DFT results

* Pt3GaO8 [R-3m]: r²SCAN+rVV10 DOS at the Fermi level 0.51 per eV per atom
* K2MnP2S7 [P-1]: r²SCAN+rVV10 average volume per atom 24 Å³/atom
* NiCuSi [P6_3/mmc]: r²SCAN size of the Cu NMR quadrupolar coupling C_Q 5.83 MHz, highest pure quadrupole resonance frequency of copper 2.92 MHz, EFG tensor eigenvalue V_zz for Si 2.96 ×10²¹ V/m², EFG asymmetry parameter η at the Si site 0.00
* Fr2HCl [R-3m]: r²SCAN+rVV10 enthalpy of formation -1.2 eV atom⁻¹
* RbNiScF6 [Imma]: r²SCAN+U electron effective mass m_n* (density of states) 6.1 m₀, effective density of states for electrons at T = 300 K 3.8e+20 cm^-3, splitting between the lowest CB and the next like-spin CB 0.26 eV, m_h* 5.5 m₀, hole DOS effective mass 15 m₀, 300 K effective density of valence-band states N_V 1.4e+21 cm^-3
* CaSn5Te6 [C2/m]: r²SCAN+rVV10 energy separation between the two highest valence bands 0.14 eV
* CaLaMg2In2 [P-3m1]: r²SCAN CIE L* 78, a* (CIELAB colour) -3, b* value 4, metric chroma C*_ab 5
* Sc2MgIn9 [P4/mmm]: r²SCAN size of the Mg NMR quadrupolar coupling C_Q 1.33 MHz, highest pure quadrupole resonance frequency of magnesium 0.399 MHz
* Ca2PtPuO6 [C2/m]: r²SCAN hole eff. mass (c direction) 1.6 m₀, hole mass along the b-axis 1.8 m₀
* Y4Cu3Ga [Pmm2]: r²SCAN Y-4d N(E_F) per eV per Y atom 0.99, Cu-3d N(E_F) per eV per Cu atom 0.074, Ga-4s N(E_F) per eV per Ga atom 0.021, Ga-4p N(E_F) per eV per Ga atom 0.64
* SrPb5Br12 [C2/m]: r²SCAN+rVV10 m_e* 0.56 m₀
* Li3DySe3 [R-3]: r²SCAN enthalpy of formation -1.7 eV atom⁻¹
* Sr2Cu4AgAs3 [P-4m2]: r²SCAN nearest-neighbour Cu–As distance 2.40 Å, nearest-neighbour Cu–Ag distance 2.54 Å, nearest-neighbour Sr–As distance 3.24 Å
* Co3(PO4)4 [P2_1/c]: r²SCAN+U m_e* 13.00 m₀
* Y2ZrS5 [Pnma]: r²SCAN shifted to the HSE06 gap calculated energy difference ΔE (absorption onset minus band gap) 0.49 eV, absorption threshold for vertical transitions at α = 10 μm⁻¹ 3.04 eV, absorption coefficient at 589 nm from direct transitions 0.070 per μm, photovoltaic efficiency limit of a 0.5 μm film from direct optical transitions 10.6 %
* LiBaAlP2 [C2/m]: r²SCAN average atomic basin volume of lithium from Bader analysis 3.3 Å³, average atomic basin volume of barium from Bader analysis 27.6 Å³, average atomic basin volume of aluminum from Bader analysis 6.9 Å³, average atomic basin volume of phosphorus from Bader analysis 36.7 Å³
* P2TeSe6 [R3]: r²SCAN+rVV10 B/G ratio 1.72, speed of sound (longitudinal) 2.80 km s⁻¹, transverse acoustic velocity 1.60 km s⁻¹, mean acoustic wave velocity 1.78 km s⁻¹, Debye temperature (Θ_D) 177 K, κ_min 0.37 W/m·K
* Sr2NiAsN [P4/mmm]: r²SCAN nearest-neighbour Ni–N distance 1.75 Å, nearest-neighbour Sr–N distance 2.74 Å, nearest-neighbour Sr–As distance 3.25 Å
* MnAg3Au4 [I4/mmm]: r²SCAN CIE L* 86, a* (CIELAB colour) 2, b* value 15, metric chroma C*_ab 15
* Sc4Mg3Ag [P4/mmm]: r²SCAN unscreened Drude plasma energy 3.62 eV, unscreened plasma energy (minimum over polarisation directions) 3.36 eV, lowest volume plasmon energy E_p 12.00 eV, quasi-static Q_LSPR (−ε_1/ε_2) at 633 nm 0.19, fraction of incident sunlight absorbed by an opaque specimen 42 %, luminous transmittance of a 10 nm thick film 31 %
* Ba4Zn3 [R-3m]: r²SCAN C11 32.1 GPa, C12 11.7 GPa, C13 10.0 GPa, C33 30.0 GPa, C44 10.9 GPa, C14 1.5 GPa
* BaIr2Ga9 [P6/mmm]: r²SCAN nearest-neighbour Ir–Ga distance 2.35 Å, nearest-neighbour Ba–Ga distance 3.54 Å
* Tl4RhSbCl12 [P4/mmm]: r²SCAN+rVV10 enthalpy of formation -1.1 eV atom⁻¹
* LiSnAsF6 [P3]: r²SCAN+rVV10 average volume per atom 15 Å³/atom
* Ru2ZrIn [Fm-3m]: r²SCAN average atomic basin volume of ruthenium from Bader analysis 19.3 Å³, average atomic basin volume of zirconium from Bader analysis 12.7 Å³, average atomic basin volume of indium from Bader analysis 15.7 Å³
* BaMgRhAl2 [P4/mmm]: r²SCAN imaginary dielectric function ε_2 (interband only) at 0.5 eV 12, imaginary dielectric function ε_2 (interband only) at 0.75 eV 9.6, imaginary dielectric function ε_2 (interband only) at 1 eV 10, imaginary dielectric function ε_2 (interband only) at 1.25 eV 10, imaginary dielectric function ε_2 (interband only) at 1.5 eV 11, imaginary dielectric function ε_2 (interband only) at 2 eV 14
* BaMn3O6 [C2/m]: r²SCAN+U d ln M/d ln V 0.38, incompressibility K 131 GPa
* hexagonal barium diiodide: r²SCAN+rVV10 energy separation between the two highest valence bands 0.00 eV
* PdIrTeO6 [P-31c]: r²SCAN plasma frequency 1.30 eV, root-mean-square Fermi velocity 1.56 ×10⁵ m/s, interconnect figure of merit ρλ 49.1 ×10⁻¹⁶ Ω m², lowest Drude plasma frequency 1.27 eV, highest plasma frequency ω_p in any direction 1.32 eV, best-axis ρλ 46.9 ×10⁻¹⁶ Ω m²
* Ba2Au5Al5 [Amm2]: r²SCAN imaginary dielectric function ε_2 (interband only) at 3 eV 13, imaginary dielectric function ε_2 (interband only) at 5 eV 5.4
* BaLaCuTeSe2 [Pnma]: r²SCAN+rVV10 m_e* 0.74 m₀
* Ba4MnP4 [P4_2/nmc]: r²SCAN+rVV10 G 17.0 GPa, modulus of elasticity 45.1 GPa, Poisson's ratio (μ) 0.32, density 4.33 g/cm³, incompressibility K 42.3 GPa, universal elastic anisotropy (A_U) 0.84